Task: estimate the HSEsol result for a defect pair of substitutional Al on the Si site and substitutional F on the O site (AlSi–FO) in α-quartz silicon(IV) oxide in P3221, No. 154 (most stable configuration of each charge state) (remark: the pair may not be bound; not checked against measurements).
Answer: relaxation volume (charge -2, Fermi level at the valence band top) 11.1 Å³, relaxation volume (charge -2, Fermi level at the conduction band bottom) -22.3 Å³, slope of the formation energy with tensile biaxial strain in the (001) plane (charge -2, Fermi level at the valence band top) -48 meV/%, slope of the formation energy with tensile strain under uniaxial stress along [100] (charge -2, Fermi level at the valence band top, minimum over orientations) -47 meV/% and slope of the formation energy with tensile strain under uniaxial stress along [100] (charge -2, Fermi level at the valence band top, maximum over orientations) 1 meV/%

Task: estimate the DD-r2SCAN result for a defect pair of substitutional Ca on the Al site and substitutional Hf on the Al site (CaAl–HfAl) in corundum (aluminium oxide) (most stable configuration of each charge state) (remark: not checked against measurements).
Answer: relaxation volume (charge -1, Fermi level at the valence band top) 24.3 Å³ and relaxation volume (charge -1, Fermi level at the conduction band bottom) 16.3 Å³

Task: estimate the HSE06 result for a defect pair of substitutional Mg on the Si site and interstitial F (Mg_Si–F_i) in 4H-carborundum (most stable configuration of each charge state) (remark: not checked against measurements).
Answer: relaxation volume (charge -1, Fermi level at the valence band top) 16.0 Å³, relaxation volume (charge -1, Fermi level at the conduction band bottom) 15.7 Å³, slope of the formation energy with tensile biaxial strain in the (001) plane (charge -1, Fermi level at the valence band top) -292 meV/%, slope of the formation energy with tensile strain under uniaxial stress along [100] (charge -1, Fermi level at the valence band top, minimum over orientations) -117 meV/% and slope of the formation energy with tensile strain under uniaxial stress along [100] (charge -1, Fermi level at the valence band top, maximum over orientations) -115 meV/%

Q: What does DD-r2SCAN give for Ba on Hf's site next to Nb on Hf's site in monoclinic HfO2 in P21/c (in its lowest form at each charge) (remark: the pair may not be bound; not checked against measurements)?
A: The relaxation volume (charge -3, Fermi level at the valence band top) is 22.4 Å³ and the relaxation volume (charge -3, Fermi level at the conduction band bottom) is 18.6 Å³.

Task: estimate the HSEsol result for a defect pair of substitutional Mg on the Ga site and substitutional Mg on the Ga site (MgGa–MgGa) in gallium mononitride (most stable configuration of each charge state) (remark: not checked against measurements).
Answer: relaxation volume (charge -1, Fermi level at the valence band top) 6.7 Å³, relaxation volume (charge -1, Fermi level at the conduction band bottom) 0.8 Å³, slope of the formation energy with tensile biaxial strain in the (001) plane (charge -1, Fermi level at the valence band top) -160 meV/%, slope of the formation energy with tensile strain under uniaxial stress along [100] (charge -1, Fermi level at the valence band top, minimum over orientations) -58 meV/% and slope of the formation energy with tensile strain under uniaxial stress along [100] (charge -1, Fermi level at the valence band top, maximum over orientations) -51 meV/%

Q: What does r²SCAN give for substitutional Sb on the Y site (SbY) in bixbyite yttrium(III) oxide (most stable configuration of each charge state) (remark: not checked against measurements)?
A: The relaxation volume (charge 0) is 2.2 Å³, the slope of the formation energy with tensile biaxial strain in the (001) plane (charge 0) is -21 meV/%, the slope of the formation energy with tensile strain under uniaxial stress along [110] (charge 0, minimum over orientations) is -9 meV/% and the slope of the formation energy with tensile strain under uniaxial stress along [110] (charge 0, maximum over orientations) is -7 meV/%.